Calculated properties

clean (110) facet of NiAl, ordered monolayer of the thiol C12H10S (R-SH → RS* + ½ H2, R = biphenyl-4-yl)
functional: BEEF-vdW on rev-vdW-DF2 geometries
remark: this kind of calculation missed its lab check
molecular surface concentration (3.46 or 4.33, whichever has the lower energy per molecule): 4.33 molecules/nm²

bare Rh(111) surface, ordered monolayer of the phosphonic acid C2H7O3P (R-PO(OH)2 → RPO3H* + ½ H2, R = ethyl)
functional: rev-vdW-DF2
remark: this kind of calculation missed its lab check
molecular areal density of lowest energy per molecule (candidates 3.22, 4.02 and 4.6): 4.02 molecules/nm²

rutile TiO2, clean (110) surface, ordered monolayer of the carboxylic acid C7H5F9O2 (R-COOH → RCOO* + H*, R = 1H,1H,2H,2H-perfluorohexyl, H* on a surface anion)
functional: r2SCAN+rVV10 on rev-vdW-DF2 geometries
remark: this kind of calculation missed its lab check; sensitive to the slab's thickness; at one density or more, protons moved, so the layer isn't quite the equation's product
molecular areal density of lowest energy per molecule (candidates 2.09, 2.61 and 3.49): 2.09 molecules/nm²

bare AlN(10-10), ordered monolayer of the phosphonic acid C12H27O3P (R-PO(OH)2 → RPO3H* + H*, R = dodecyl, H* on a surface anion)
functional: r2SCAN+rVV10 on rev-vdW-DF2 geometries
remark: this kind of calculation missed its lab check; at one density or more, protons moved, so the layer isn't quite the equation's product; at one density or more, the molecules pull a cation off the surface, and may etch it
molecular areal density of lowest energy per molecule (candidates 2.59, 3.24 and 4.32): 3.24 molecules/nm²

bare Pt(111) surface, ordered monolayer of the phosphonic acid C10H6F17O3P (R-PO(OH)2 → RPO3H* + ½ H2, R = 1H,1H,2H,2H-perfluorodecyl)
functional: rev-vdW-DF2
remark: this kind of calculation missed its lab check
molecular areal density of lowest energy per molecule (candidates 2.5, 3 and 3.75): 3.00 molecules/nm²

clean (100) facet of TiN, ordered monolayer of the phosphonic acid C11H26NO3P (R-PO(OH)2 → RPO3H* + ½ H2, R = 11-aminoundecyl)
functional: r2SCAN+rVV10 on rev-vdW-DF2 geometries
remark: this kind of calculation missed its lab check
molecular areal density of lowest energy per molecule (candidates 3.2, 3.74 and 4.48): 4.48 molecules/nm²

bare θ-TaN(0001), Ta termination, ordered monolayer of the carboxylic acid C7H6O2 (R-COOH → RCOO* + ½ H2, R = phenyl)
functional: rev-vdW-DF2
remark: this kind of calculation missed its lab check; at one density or more, a carboxylate has bent over, and binds through its carbon too; at one density or more, a packing with broken molecules is lower, so the layer may not last; at one density or more, a ring has leant over, and binds through its carbons
molecular areal density of lowest energy per molecule (candidates 3.36, 3.84 and 4.48): 3.84 molecules/nm²

clean (100) facet of ZrN, ordered monolayer of the phosphonic acid C12H27O3P (R-PO(OH)2 → RPO3H* + ½ H2, R = dodecyl)
functional: rev-vdW-DF2
remark: this kind of calculation missed its lab check
molecular areal density of lowest energy per molecule (candidates 3.18, 3.82 and 4.77): 3.82 molecules/nm²